Formula & Case & Method & Remark & Stable charge across the gap of Si [e] \\
\hline
O atom substituting the N of an N dangling bond with two Si back-bonds near the interface of Si2N2O with Si(001) & distance from interface 1 into the amorphous Si2N2O: 4.6 Å & DFT-HSE06 & one site in one model; shallow levels aren't counted & 0.00 \\
interstitial O near the HfO2/Si(001) interface & 6.5 Å into the amorphous HfO2 from interface 1, the upper (001) face of Si against HfO2, bonded to 3 Hf + 1 O at charge 0, bonded to 3 Hf at charge -2 & DFT-HSE06 & one site in one model; shallow levels aren't counted; includes a wider rearrangement of the stack; its depth differs with its charge & -2 \\